{"compound": "clean Si(001)-2×1, with one Ga atom just under the site", "system": "reaction BH3(g) → BH2* + H* (dissociative adsorption) at the two atoms of one dimer (bare Si and bare Si), 2.36 nm² cell", "method": "r²SCAN+rVV10", "remark": "not checked against measurements", "adsorption energy prior to reaction, negative for binding [eV]": -2.20, "reaction energy from separated reactants to product [eV]": -2.11}
{"compound": "clean silicon (001) surface with a 2×1 reconstruction", "system": "reaction SiH4(g) → SiH3* + H* (dissociative adsorption) at the two atoms of one dimer (bare Ge and bare Ge), A = 2.36 nm² per surface cell", "method": "RPBE//r²SCAN+rVV10", "remark": "not checked against measurements", "adsorption energy prior to reaction, negative for binding [eV]": 0.17, "reaction energy from separated reactants to product [eV]": -0.94}
{"compound": "fluorinated wurtzite ZnO(101̄0) with 11.9 F/nm²", "system": "ligand transfer F* + Sn(acac)2 → acac* + SnF(acac), which hands acac to a top Zn atom (originally bonded to 4 F and 1 O), surface area of 1.34 nm² per cell", "method": "RPBE//r²SCAN+rVV10", "remark": "not checked against measurements; the surface is metastable, as it has a lower form", "pre-reaction adsorption energy, negative for a bound state [eV]": 0.10, "energy of reaction from the isolated reactants to the adsorbed products, without desorption [eV]": 0.94, "ΔE_rxn (separated reactants → separated products, lowest-energy surface configuration found) [eV]": 0.23}
{"compound": "Si(100)-(2×1), with one H on each dimer atom", "system": "reaction Si-H* + SiH3(NSi2H6) → Si-NSi2H6* + SiH4 (ligand's swap with surface hydrogen), 1.18 nm² cell", "method": "r²SCAN+rVV10", "remark": "not checked against measurements", "adsorption energy prior to reaction (negative values indicate binding) [eV]": -0.44, "E(separated products) − E(separated reactants) [eV]": -0.15, "E(adsorbed products before desorption) − E(separated reactants) [eV]": -0.31, "desorption energy of the gaseous byproduct [eV]": 0.16}
{"compound": "bare Cu(111)", "system": "reaction MoO2Cl2 → MoO2Cl* + Cl* (dissociative adsorption), 0.88 nm² cell", "method": "RPBE//r²SCAN+rVV10", "remark": "not checked against measurements", "adsorption energy prior to reaction, negative for binding [eV]": 0.49, "reaction energy from separated reactants to product [eV]": 0.26, "reaction energy for the lowest-energy site found, from separated reactants to product [eV]": 0.18}
{"compound": "amorphous SiO2 with 4.1 OH per nm²", "system": "etch step (*O)Si(OH)3 + H2O(g) → *OH + Si(OH)4(g) (H2O breaking the last Si-O back bond, with a neighbouring group of the surface as the proton's relay; once the site has reacted with 1 H2O), at a site where one Si atom starts bonded to O at 1.61, O at 1.62, O at 1.63, O at 1.64 Å, 1.45 nm² cell", "method": "ωB97M-V//r²SCAN+rVV10", "remark": "not checked against measurements; one patch of a glass that a learned potential made; one site of one small amorphous model; the surface is metastable, as it has a lower form", "pre-reaction adsorption energy, negative for a bound state [eV]": -0.58, "E_rxn, isolated reactants to isolated products [eV]": 0.79, "lowest reaction energy found among the sites, separated reactants to separated products [eV]": 0.71, "energy of reaction from the isolated reactants to the adsorbed products, without desorption [eV]": -0.48, "desorption energy of the product molecule [eV]": 1.27}
{"compound": "CuCl(110)", "system": "ligand transfer Cl* + H(Me2amd) → Me2amd* + HCl (Me2amd = N,N'-dimethylacetamidinate), which hands Me2amd to a top Cu atom (originally bonded to 3 Cl), 1.60 nm² cell", "method": "r²SCAN+rVV10", "remark": "not checked against measurements; the whole slab distorted, so it may not be the real surface", "pre-reaction adsorption energy, negative for a bound state [eV]": -1.44, "energy of reaction from the isolated reactants to the adsorbed products, without desorption [eV]": -0.05, "ΔE_rxn (separated reactants → separated products, lowest-energy surface configuration found) [eV]": -0.11}
{"compound": "H-Ge(100) surface (2×1, 1 H on each dimer atom)", "system": "etch step (*Ge)2(*GeH)GeF + HCl(g) → (*Ge)(*GeH)GeClF + *GeH (HCl breaking the Ge-Ge back bond), simulation cell of 1.28 nm²", "method": "r²SCAN+rVV10", "remark": "not checked against measurements", "pre-reaction adsorption energy (negative = favorable) [eV]": -0.42, "product energy relative to the separated reactants [eV]": -0.17}
{"compound": "NH₂/NH-terminated β-Si₃N₄(0001) (6.0 NH₂/nm², 6.0 NH/nm²)", "system": "etch step (*N)2(*NH)Ge(NH2) + HF(g) → (*N)2(*NH)GeF + NH3(g) (HF replacing NH2; Ge in place of the reacting Si atom), simulation cell of 1.50 nm²", "method": "HSE06-D3(BJ)//r²SCAN+rVV10 with a ωB97M-V cluster correction", "remark": "not checked against measurements", "pre-reaction adsorption energy (negative = favorable) [eV]": -0.67, "E(separated products) − E(separated reactants) [eV]": -0.57, "ΔE_rxn from isolated reactants to adsorbed products (before desorption) [eV]": -0.88, "desorption energy E_des of the volatile product [eV]": 0.32}
{"compound": "otherwise unpassivated GaN(112̄0) surface", "system": "reaction H2(g) + CH3* → H* + CH4(g) (exchange with a surface group; the molecule's H atom bonds to the surface group's C atom, and the rest of the molecule stays on the surface) at a surface Ga atom, neighbouring N capped by H, 1.14 nm² simulation cell", "method": "rev-vdW-DF2//r²SCAN+rVV10", "remark": "not checked against measurements; a state may be no true minimum", "adsorption energy prior to reaction, negative for binding [eV]": -0.07}
{"compound": "Si(001)-(2×1)-Cl surface, one P atom located just below the surface reaction site", "system": "reaction SiCl2(g) + Cl* → SiCl3* (insertion in a surface bond) at a surface Si atom, A = 2.36 nm² per surface cell", "method": "rev-vdW-DF2//r²SCAN+rVV10", "remark": "not checked against measurements", "adsorption energy prior to reaction, negative for binding [eV]": -0.14, "reaction energy from separated reactants to product [eV]": -1.18}
{"compound": "fluorinated monoclinic ZrO2(-111), with 18.0 F per nm²", "system": "etch step *ZrF4 + HCl(g) → *ZrF4-Cl + H (on 1 O) (HCl splitting its H-Cl bond), at a site with one Zr that starts bonded to O at 1.97, O at 1.99, O at 2.24, F at 2.02, F at 2.07, F at 2.16 and F at 2.36 Å, 1.33 nm² cell", "method": "RPBE//r²SCAN+rVV10", "remark": "not checked against measurements; the surface is metastable, as it has a lower form", "pre-reaction adsorption energy (negative = favorable) [eV]": 0.22}